compound, system, theory, remark, result
β-Si3N4(0001) passivated by 6.0 NH2 and 6.0 NH per nm², "etch step (*N)2(*NH)SiF + HF(g) + NH3(g) → (*N)(*NH)SiF2 + *NH + NH3(g) (HF breaking the Si-N back bond (to *N), with NH3 as the proton's relay), 1.50 nm^2 surface supercell", transition-state theory on r2SCAN+rVV10, this method missed its lab check on barriers; a higher saddle may lie on the way; the saddle covers only a later part of the step, "common logarithm of the elementary-step rate constant in s⁻¹ at 25 °C, referenced to the adsorbed state -8.9; common logarithm of the elementary-step rate constant in s⁻¹ at 250 °C, referenced to the adsorbed state 0.3; common logarithm of the elementary-step rate constant in s⁻¹ at 600 °C, referenced to the adsorbed state 5.3"
hydroxylated α-cristobalite SiO2(101) with 4.9 single silanols per nm², "reaction O-AlMeCl* + O3 → O-AlCl(CH2-OOOH)* (oxidant's insertion; following O-H* + AlMe2Cl → O-AlMeCl* + CH4; the grafted Al is bonded to one O and one OH of the surface), periodic surface cell, 1.63 nm²", transition-state theory on r2SCAN+rVV10, not checked against measurements; one determinant describes ozone poorly; the saddle may be that of another motion, "log k (base 10, s⁻¹) referenced to the adsorbed state, T = 300 °C 8.5; log k (base 10, s⁻¹) referenced to the adsorbed state, T = 400 °C 9.1"
"dimer-reconstructed (100) face of Si0.5Ge0.5 with OH bound to each dimer's silicon atom and H to its germanium partner, alternating sides along the row", "etch step (*GeH)(*Si)2Si(OH) + H2O(g) + H2O(g) → (*GeH)(*Si)Si(OH)2 + *SiH + H2O(g) (H2O breaking the Si-Si back bond, with a second H2O as the proton's relay), silicon atom with starting bonds of 1.66 Å to oxygen, 2.35 and 2.36 Å to silicon and 2.47 Å to germanium, losing the 2.36 Å bond, 1.22 nm² simulation cell", transition-state theory on rev-vdW-DF2//r2SCAN+rVV10, r2SCAN+rVV10 missed its lab check on barriers; one random arrangement of the alloy, decadic logarithm of the barrier-crossing rate constant in s⁻¹ from the adsorbed state at 25 °C -16.7; decadic logarithm of the barrier-crossing rate constant in s⁻¹ from the adsorbed state at 250 °C -5.1; decadic logarithm of the barrier-crossing rate constant in s⁻¹ from the adsorbed state at 600 °C 1.1
"fluorinated bixbyite In2O3(111), with 3.4 F per nm²", "ligand transfer F* + SiCl2(CH3)2 → Cl* + SiFCl(CH3)2, which hands Cl to a top In atom (originally bonded to 3 O and 3 F), 1.78 nm² cell", transition-state theory on ωB97M-V//r2SCAN+rVV10, r2SCAN+rVV10 missed its lab check on barriers; the reagent may bind far more strongly at the surface's O, "common logarithm of the elementary-step rate constant in s⁻¹ at 150 °C, referenced to the adsorbed state 2.2; common logarithm of the elementary-step rate constant in s⁻¹ at 250 °C, referenced to the adsorbed state 4.0; common logarithm of the elementary-step rate constant in s⁻¹ at 350 °C, referenced to the adsorbed state 5.2"
otherwise chlorine-terminated Ge(001) 2x1 surface, "reaction F* + H* → HF(g) (recombinative desorption) at the two atoms of one dimer (Ge-F and Sn-H), periodic surface cell, 2.56 nm²", transition-state theory on HSE06-D3(BJ)//r2SCAN+rVV10, r2SCAN+rVV10 missed its lab check on barriers, log10 of the rate constant in s⁻¹ at 300 °C -1.3; log10 of the rate constant in s⁻¹ at 400 °C 0.9; log10 of the rate constant in s⁻¹ at 500 °C 2.4
"(110) face of GaP, otherwise bare", "reaction H* + H* → H2(g) (recombinative desorption) at two bonded surface atoms (Ga-H and P-H), slab area 1.25 nm² per cell", transition-state theory on r2SCAN+rVV10, this method missed its lab check on barriers; a higher saddle may lie on the way, log₁₀(k/s⁻¹) for barrier crossing at 400 °C 1.1; log₁₀(k/s⁻¹) for barrier crossing at 550 °C 3.3; log₁₀(k/s⁻¹) for barrier crossing at 700 °C 4.9
InP(110) (clean surface), "reaction PH2C(CH3)3(g) → PHC(CH3)3* + H* (dissociative adsorption; PHC(CH3)3 goes to the In atom and H to the P atom) at two top atoms that face each other across a trough (bare In and bare P), slab area 1.47 nm² per cell", transition-state theory on HSE06-D3(BJ)//r2SCAN+rVV10, r2SCAN+rVV10 missed its lab check on barriers, decadic logarithm of the unimolecular rate constant (s⁻¹) for reaction of the adsorbed complex at 400 °C 8.2; decadic logarithm of the unimolecular rate constant (s⁻¹) for reaction of the adsorbed complex at 550 °C 9.0; decadic logarithm of the unimolecular rate constant (s⁻¹) for reaction of the adsorbed complex at 700 °C 9.6
"hydroxylated monoclinic HfO2(-111) surface bearing 2.3 terminal OH, 2.3 bridging OH and 2.3 H2O per nm²", "reaction O-H* + BCl3 → O-BCl2* + HCl (first ligand exchange), slab area 1.31 nm² per cell", transition-state theory on r2SCAN+rVV10, this method missed its lab check on barriers; a lower path may exist; other bonds change too, decadic logarithm of the unimolecular rate constant (s⁻¹) for reaction of the adsorbed complex at 100 °C -1.8; decadic logarithm of the unimolecular rate constant (s⁻¹) for reaction of the adsorbed complex at 200 °C 1.5; decadic logarithm of the unimolecular rate constant (s⁻¹) for reaction of the adsorbed complex at 300 °C 3.6; decadic logarithm of the unimolecular rate constant (s⁻¹) for reaction of the adsorbed complex at 400 °C 5.0
hydroxylated rutile SnO2(110) with 4.7 terminal OH and 4.7 bridging OH per nm², "reaction O-SnBr3* + H2O → O-SnBr2(OH)* + HBr (co-reactant's ligand exchange; following O-H* + SnBr4 → O-SnBr3* + HBr; the grafted Sn is bonded to one O and one OH of the surface), periodic surface cell, 1.29 nm²", transition-state theory on rev-vdW-DF2//r2SCAN+rVV10, r2SCAN+rVV10 missed its lab check on barriers; sensitive to the slab's thickness; the products lie above the transition state, "log k (base 10, s⁻¹) referenced to the adsorbed state, T = 300 °C 5.4; log k (base 10, s⁻¹) referenced to the adsorbed state, T = 400 °C 6.5"
H-covered AlN(000-1), "reaction AlCH3(g) + H* → AlH(CH3)* (insertion in a surface bond) at a surface N atom, H on three top atoms in four, 1.00 nm² cell", transition-state theory on HSE06-D3(BJ)//r2SCAN+rVV10, not checked against measurements, decadic logarithm of the unimolecular rate constant (s⁻¹) for reaction of the adsorbed complex at 1100 °C 10.0; decadic logarithm of the unimolecular rate constant (s⁻¹) for reaction of the adsorbed complex at 1350 °C 10.5; decadic logarithm of the unimolecular rate constant (s⁻¹) for reaction of the adsorbed complex at 1600 °C 10.8
"amorphous Si2N2O with 1.7 NH2, 3.4 OH and 3.4 NH per nm²", "etch step (*O)2Si(OH)2 + H2O(g) + H2O(g) → (*O)Si(OH)3 + *OH + H2O(g) (H2O breaking the Si-O back bond, with a second H2O as the proton's relay; once the site has reacted with 1 H2O), at the Si that starts bonded to O at 1.61, O at 1.62, O at 1.64 and O at 1.65 Å, whose 1.65 Å bond breaks, 1.18 nm² cell", transition-state theory on r2SCAN+rVV10, "this method missed its lab check on barriers; a higher saddle may lie on the way; its edge-sharing tetrahedra may be unusually reactive; one patch of a glass that a learned potential made; one site of one small amorphous model; the reference surface relaxed to a lower form; the surface is metastable, as it has a lower form", decadic logarithm of the barrier-crossing rate constant in s⁻¹ from the adsorbed state at 25 °C -10.7; decadic logarithm of the barrier-crossing rate constant in s⁻¹ from the adsorbed state at 250 °C -0.7; decadic logarithm of the barrier-crossing rate constant in s⁻¹ from the adsorbed state at 600 °C 4.6
fluorinated bixbyite Y2O3(111) at 9.3 F/nm², "etch step *YF3 + *O + HF(g) + H2O(g) → *YF3-F + *O-H + H2O(g) (HF splitting its H-F bond over YF3 and O, with H2O as the proton's relay), supercell cross-section 1.94 nm²", transition-state theory on rev-vdW-DF2//r2SCAN+rVV10, "not checked against measurements; the products lie above the transition state; the surface has many forms, and lower ones may exist", decadic logarithm of the barrier-crossing rate constant in s⁻¹ from the adsorbed state at 25 °C -2.0; decadic logarithm of the barrier-crossing rate constant in s⁻¹ from the adsorbed state at 250 °C 4.1; decadic logarithm of the barrier-crossing rate constant in s⁻¹ from the adsorbed state at 600 °C 7.4
GaAs(110) clean surface, "reaction H2O → OH* + H* (dissociative adsorption), periodic surface cell, 1.35 nm²", transition-state theory on HSE06-D3(BJ)//r2SCAN+rVV10, r2SCAN+rVV10 missed its lab check on barriers, "log k (base 10, s⁻¹) referenced to the adsorbed state, T = 400 °C 2.1"
"H-saturated Si(100)-2×1 (two H per dimer, one on each Si)", "reaction Si-H* + BMe3 → Si-BMe2* + CH4 (ligand exchange on a hydrogen-ended surface), slab area 1.18 nm² per cell", transition-state theory on HSE06-D3(BJ)//r2SCAN+rVV10 with a CCSD(T) cluster correction, not checked against measurements, decadic logarithm of the unimolecular rate constant (s⁻¹) for reaction of the adsorbed complex at 300 °C 0.1; decadic logarithm of the unimolecular rate constant (s⁻¹) for reaction of the adsorbed complex at 400 °C 1.6
hydroxylated m-ZrO2(001) with 7.5 bridging OH per nm², "reaction O-Zr(C5H5)(NMe2)2* + H2O → O-Zr(C5H5)(NMe2)(OH)* + HNMe2 (co-reactant's ligand exchange; following O-H* + ZrCp(NMe2)3 → O-Zr(C5H5)(NMe2)2* + HNMe2; the grafted Zr is bonded to two O and one OH of the surface), slab area 1.07 nm² per cell", transition-state theory on HSE06-D3(BJ)//r2SCAN+rVV10, r2SCAN+rVV10 missed its lab check on barriers; a higher saddle may lie on the way; the barrier may be largely the molecule's release from another site, decadic logarithm of the unimolecular rate constant (s⁻¹) for reaction of the adsorbed complex at 300 °C 5.4; decadic logarithm of the unimolecular rate constant (s⁻¹) for reaction of the adsorbed complex at 400 °C 6.5
fluorinated β-Ga2O3 (010) surface with an F coverage of 11.6 nm⁻², "ligand transfer F* + SiH2Cl2 → Cl* + SiH2FCl, which hands Cl to a top Ga atom (originally bonded to 3 F and 2 O), 1.37 nm^2 surface supercell", transition-state theory on ωB97M-V//r2SCAN+rVV10, "r2SCAN+rVV10 missed its lab check on barriers; a lower path may exist; the surface is metastable, as it has a lower form", "common logarithm of the elementary-step rate constant in s⁻¹ at 150 °C, referenced to the adsorbed state 12.0"
H-covered InN(0001)-2×2 with N adatoms, "reaction AlCl3(g) + H* → AlCl2* + HCl(g) (exchange with a surface group; the molecule's Cl atom bonds to the surface group's H atom, and the rest of the molecule stays on the surface) at a surface N adatom, 1.30 nm² cell", transition-state theory on r2SCAN+rVV10, not checked against measurements; a lower path may exist; the products lie above the transition state; the saddle may be that of another motion, "log k (base 10, s⁻¹) referenced to the adsorbed state, T = 400 °C -9.4; log k (base 10, s⁻¹) referenced to the adsorbed state, T = 550 °C -5.1; log k (base 10, s⁻¹) referenced to the adsorbed state, T = 700 °C -2.2"
Ge(111) with a monolayer of H (one on each outermost Ge atom), "etch step (*Ge)GeH(OH)2 → *GeH + Ge(OH)2(g) (Ge(OH)2 leaving), supercell cross-section 1.25 nm²", transition-state theory on RPBE//r2SCAN+rVV10, r2SCAN+rVV10 missed its lab check on barriers, log10(k/s⁻¹) for barrier crossing at 25 °C -13.8; log10(k/s⁻¹) for barrier crossing at 250 °C -2.1; log10(k/s⁻¹) for barrier crossing at 600 °C 4.2
GaN(0001) with Cl at three quarters of a monolayer relative to the top Ga layer, "ligand transfer Cl* + Hacac → acac* + HCl, which hands acac to a top Ga atom (originally bonded to 3 N and 2 Cl), 1.05 nm^2 surface supercell", transition-state theory on HSE06-D3(BJ)//r2SCAN+rVV10, r2SCAN+rVV10 missed its lab check on barriers; a higher saddle may lie on the way; other bonds change too; the polar slab has an unscreened field, "common logarithm of the elementary-step rate constant in s⁻¹ at 150 °C, referenced to the adsorbed state 2.0; common logarithm of the elementary-step rate constant in s⁻¹ at 250 °C, referenced to the adsorbed state 3.9; common logarithm of the elementary-step rate constant in s⁻¹ at 350 °C, referenced to the adsorbed state 5.3"
hydroxylated α-Al2O3(0001) surface bearing 15.3 bridging OH per nm², "reaction O-H* + O-Al(OMe)2* → (O)2Al(OMe)* + MeOH (later ligand exchange; following O-H* + Al(OMe)3 → O-Al(OMe)2* + MeOH; the grafted Al is bonded to one O and two OH of the surface), slab area 1.37 nm² per cell", transition-state theory on HSE06-D3(BJ)//r2SCAN+rVV10, r2SCAN+rVV10 missed its lab check on barriers; the products lie above the transition state, log₁₀(k/s⁻¹) for barrier crossing at 100 °C 9.1; log₁₀(k/s⁻¹) for barrier crossing at 200 °C 10.0; log₁₀(k/s⁻¹) for barrier crossing at 300 °C 10.5; log₁₀(k/s⁻¹) for barrier crossing at 400 °C 10.9